DFT results

GFN1-xTB (tight binding) predicts that Si9Ge3N16 (space group P1) has a Voigt–Reuss–Hill shear modulus of 82.16 GPa, a polycrystalline Young's modulus (Hill) of 211.6 GPa and a νH of 0.288.
EAM (force field) gives Al3Ag (space group Pm-3m) a Voigt–Reuss–Hill shear modulus of 27.49 GPa, a polycrystalline Young's modulus (Hill) of 75.30 GPa, an enthalpy of mixing ΔH_mix with respect to pure Fm-3m aluminum and Fm-3m silver of -29.72 meV atom⁻¹, a νH of 0.369, a longitudinal wave velocity of the polycrystalline aggregate of 5.319 km/s and a polycrystalline transverse sound velocity of 2.420 km/s.
MACE-MPA-0 (machine-learned potential) predicts that ScCu2InO4 (space group C2/m) has a Voigt–Reuss–Hill shear modulus of 34.55 GPa, a polycrystalline Young's modulus (Hill) of 94.46 GPa, a νH of 0.367, a longitudinal wave velocity of the polycrystalline aggregate of 5.574 km/s, a polycrystalline transverse sound velocity of 2.554 km/s and an elastic Debye temperature θD of 357.7 K.
PET-OMat-S (machine-learned potential) predicts that HfWN2 (space group P-6) has a Voigt–Reuss–Hill shear modulus of 150.1 GPa, a polycrystalline Young's modulus (Hill) of 382.6 GPa, an elastic constant C11 of 455.4 GPa, an elastic constant C12 of 218.7 GPa, an elastic constant C13 of 152.9 GPa and an elastic constant C33 of 585.9 GPa.
PET-MAD-S 1.6 (machine-learned potential) predicts that Hf3C2N (space group C2/m) has a Voigt–Reuss–Hill shear modulus of 169.8 GPa, a polycrystalline Young's modulus (Hill) of 406.2 GPa, a νH of 0.196, a longitudinal wave velocity of the polycrystalline aggregate of 5.882 km/s, a polycrystalline transverse sound velocity of 3.616 km/s and an elastic Debye temperature θD of 515.8 K.
rigid-ion Morse (force field) gives MgSiO3 (space group R32) a Voigt–Reuss–Hill shear modulus of 75.20 GPa, a polycrystalline Young's modulus (Hill) of 202.0 GPa, an elastic constant C11 of 339.9 GPa, an elastic constant C12 of 177.6 GPa, an elastic constant C13 of 110.5 GPa and an elastic constant C33 of 457.0 GPa. Experiment gives MgSiO3 (orthorhombic perovskite, Pnma) a shear modulus of 184 GPa. Experiment gives MgSiO3 (phase not stated) a Young's modulus of 90 GPa (ceramic).
PET-OMat-S (machine-learned potential) gives In3AsP2 (space group Cc) a Voigt–Reuss–Hill shear modulus of 29.74 GPa, a polycrystalline Young's modulus (Hill) of 75.40 GPa, a frequency of the highest optical mode at Γ in the computed cell of 311.6 cm⁻¹, a νH of 0.268, an empirically predicted hardness HV of 4.491 GPa and a longitudinal wave velocity of the polycrystalline aggregate of 4.396 km/s.
PET-OMat-S (machine-learned potential) predicts that Fe2Te3Se (space group Pm) has a Voigt–Reuss–Hill shear modulus of 68.90 GPa, a polycrystalline Young's modulus (Hill) of 170.2 GPa, a frequency of the highest optical mode at Γ in the computed cell of 273.2 cm⁻¹, an energy of mixing ΔE_mix (reference states: FeTe2 and FeSe2, both in space group Pnnm) of 26.34 meV atom⁻¹, a νH of 0.235 and a longitudinal wave velocity of the polycrystalline aggregate of 5.021 km/s.